Computed values

compound; functional; remark; result; experiment
W(110) coating on LaScO3(001); r2SCAN+rVV10 with HSE06 band edges; -; Schottky barrier height for electrons 1.77 eV; -
graphite contact to 1L SnS; r2SCAN+rVV10 with HSE06 band edges; this method failed a lab check: a barrier's change between two contacts, against spectra; "Schottky barrier height for electrons 1.79 eV; Schottky barrier height for holes 0.349 eV"; -
AcH2(110) [Fm-3m] contact to LiF(100) [Fm-3m]; r2SCAN+rVV10 with HSE06 band edges; this method failed a lab check: a barrier's change between two metals on one substrate; "Schottky barrier height for electrons 3.81 eV; Schottky barrier height for holes 8.04 eV"; -
interface between Rh and InGaAs2(001); r2SCAN with HSE06 band edges; "this method failed a lab check: a barrier's change between two contacts on one III–V crystal; this method failed a lab check: a barrier's change between two nitrides or other such compounds on Si or Ge"; "Schottky barrier height for electrons 0.0788 eV; Schottky barrier height for holes 0.440 eV"; -
Fm-3m TiN(100) on C2/c Y2GeO5(10-1); r2SCAN+rVV10 with HSE06 band edges; this method failed a lab check: a barrier's change between two metals on one substrate; "Schottky barrier height for electrons 1.00 eV; Schottky barrier height for holes 4.86 eV"; -
Cmcm TiSi2(010) on R-3m B(10-11); r2SCAN+rVV10 with HSE06 band edges; this method failed a lab check: a barrier's change between two metals on one substrate; "Schottky barrier height for electrons 1.30 eV; Schottky barrier height for holes 0.752 eV"; -
P63/mmc Ti2AlN(10-10) on P42/mnm SnO2(100), fit 2; r2SCAN+rVV10 with HSE06 band edges; this method failed a lab check: a barrier's change between two metals on one substrate; "Schottky barrier height for electrons -0.669 eV; Schottky barrier height for holes 3.52 eV"; -
TmAu(100) [Pm-3m] contact to TiO2(100) [P42/mnm]; r2SCAN+rVV10 with HSE06 band edges; "this method failed a lab check: a barrier's change between two metals on one substrate; 4f levels left out"; "Schottky barrier height for electrons 0.456 eV; Schottky barrier height for holes 2.92 eV"; -
P63/mmc Os(0001) on F-43m ZnSe(111)A; r2SCAN+rVV10 with HSE06 band edges; this method failed a lab check: a barrier's change between two metals on one substrate; "Schottky barrier height for electrons 1.46 eV; Schottky barrier height for holes 0.877 eV"; -
W(111) contact to 1L PtTe2; r2SCAN+rVV10 with HSE06 band edges; "the sheet didn't stay whole; this method failed a lab check: a barrier's change between two contacts, against spectra"; "Schottky barrier height for electrons 1.15 eV; Schottky barrier height for holes -0.495 eV"; -
P63/mmc Ru(10-10) on I4/mmm Ba2PbO4(001); r2SCAN+rVV10 with HSE06 band edges; this method failed a lab check: a barrier's change between two metals on one substrate; "Schottky barrier height for electrons -0.171 eV; Schottky barrier height for holes 2.58 eV"; -
Nb6C5(11-1) [C2/m] contact to SiO2(10-10) [P3221]; r2SCAN+rVV10 with HSE06 band edges; this method failed a lab check: a barrier's change between two metals on one substrate; "Schottky barrier height for electrons 3.75 eV; Schottky barrier height for holes 4.11 eV"; -
interface between a-LaO0.91N0.39 and 4H-SiC; r2SCAN with hybrid band edges; "a learned potential made the glass; this method failed a lab check: barrier for electrons"; conduction band offset (barrier for electrons) -0.425 eV; -
LaSn3(100) [Pm-3m] contact to MgO(100) [Fm-3m]; r2SCAN+rVV10 with HSE06 band edges; this method failed a lab check: a barrier's change between two metals on one substrate; "Schottky barrier height for electrons 2.80 eV; Schottky barrier height for holes 3.89 eV"; -
interface between W and CdSe(0001); r2SCAN with HSE06 band edges; "this method failed a lab check: a barrier's change between two contacts on one III–V crystal; this method failed a lab check: a barrier's change between two nitrides or other such compounds on Si or Ge"; "Schottky barrier height for electrons -0.602 eV; Schottky barrier height for holes 2.02 eV"; -
P63/m Nb3Se4(10-10) on P42/mnm SnO2(110); r2SCAN+rVV10 with HSE06 band edges; this method failed a lab check: a barrier's change between two metals on one substrate; "Schottky barrier height for electrons -0.275 eV; Schottky barrier height for holes 3.13 eV"; -
Ru4Si3(001) [Pnma] contact to ZnS(100) [F-43m]; r2SCAN+rVV10 with HSE06 band edges; this method failed a lab check: a barrier's change between two metals on one substrate; "Schottky barrier height for electrons 2.00 eV; Schottky barrier height for holes 1.41 eV"; -
Pd5B2(100) [C2/c] contact to ZnS(110) [F-43m]; r2SCAN+rVV10 with HSE06 band edges; this method failed a lab check: a barrier's change between two metals on one substrate; "Schottky barrier height for electrons 1.53 eV; Schottky barrier height for holes 1.87 eV"; -
Fe(110) coating on β-gallia-type Ga2O3(100); r2SCAN+rVV10 with HSE06 band edges; -; Schottky barrier height for electrons 0.334 eV; -
Nb2AlC(0001) [P63/mmc] contact to SrO(100) [Fm-3m]; r2SCAN+rVV10 with HSE06 band edges; this method failed a lab check: a barrier's change between two metals on one substrate; "Schottky barrier height for electrons 1.37 eV; Schottky barrier height for holes 3.40 eV"; -
interface between Y3Si5 and InGaAs2(110); r2SCAN with HSE06 band edges; "this method failed a lab check: a barrier's change between two contacts on one III–V crystal; this method failed a lab check: a barrier's change between two nitrides or other such compounds on Si or Ge"; "Schottky barrier height for electrons 0.0647 eV; Schottky barrier height for holes 0.454 eV"; -
V3B4(110) [Immm] contact to ZnSb2O6(100) [P42/mnm]; r2SCAN+rVV10 with HSE06 band edges; this method failed a lab check: a barrier's change between two metals on one substrate; "Schottky barrier height for electrons -0.382 eV; Schottky barrier height for holes 3.19 eV"; -
Mo2C(101) [Pbcn] contact to BAs(111)B [F-43m], lattice match 2; r2SCAN+rVV10 with HSE06 band edges; this method failed a lab check: a barrier's change between two metals on one substrate; "Schottky barrier height for electrons 1.39 eV; Schottky barrier height for holes 0.362 eV"; -
YSi2(10-10) [P6/mmm] contact to InGaN2(100) [Pmc21] [wurtzite (11-20)]; r2SCAN+rVV10 with HSE06 band edges; this method failed a lab check: a barrier's change between two metals on one substrate; "Schottky barrier height for electrons -0.223 eV; Schottky barrier height for holes 1.82 eV"; -
P63/mmc Pt2B(0001) on Pna21 ZnSiN2(120); r2SCAN+rVV10 with HSE06 band edges; this method failed a lab check: a barrier's change between two metals on one substrate; "Schottky barrier height for electrons 2.75 eV; Schottky barrier height for holes 2.13 eV"; -
Fm-3m Ag(110) on Fd-3m MgAl2O4(110); r2SCAN+rVV10 with HSE06 band edges; this method failed a lab check: a barrier's change between two metals on one substrate; "Schottky barrier height for electrons 3.14 eV; Schottky barrier height for holes 4.13 eV"; -
NbS2 contact to 1L BiOI; r2SCAN+rVV10 with HSE06 band edges; this method failed a lab check: a barrier's change between two contacts, against spectra; "Schottky barrier height for electrons 1.33 eV; Schottky barrier height for holes 0.728 eV"; -
P63/mmc Nb2AlC(0001) on Pm-3m ScF3(110); r2SCAN+rVV10 with HSE06 band edges; this method failed a lab check: a barrier's change between two metals on one substrate; "Schottky barrier height for electrons 2.23 eV; Schottky barrier height for holes 6.57 eV"; -
P63/mmc Tc(0001) on R-3m CdCl2(0001); r2SCAN+rVV10 with HSE06 band edges; this method failed a lab check: a barrier's change between two metals on one substrate; "Schottky barrier height for electrons 0.699 eV; Schottky barrier height for holes 4.16 eV"; -
Fm-3m Al(111) on R-3 BaSnF6(11-20); r2SCAN+rVV10 with HSE06 band edges; this method failed a lab check: a barrier's change between two metals on one substrate; "Schottky barrier height for electrons 0.340 eV; Schottky barrier height for holes 7.41 eV"; -
IrO2(100) [P42/mnm] contact to Sr2Ta2O7(010) [Cmcm]; r2SCAN+rVV10 with HSE06 band edges; this method failed a lab check: a barrier's change between two metals on one substrate; "Schottky barrier height for electrons 1.73 eV; Schottky barrier height for holes 2.63 eV"; -
Mg(0001) [P63/mmc] contact to AlN(0001)A [P63mc]; r2SCAN+rVV10 with HSE06 band edges; this method failed a lab check: a barrier's change between two metals on one substrate; "Schottky barrier height for electrons 2.34 eV; Schottky barrier height for holes 3.30 eV"; Mg on AlN: Schottky barrier for electrons = 1.64 eV (film, counter-electrode)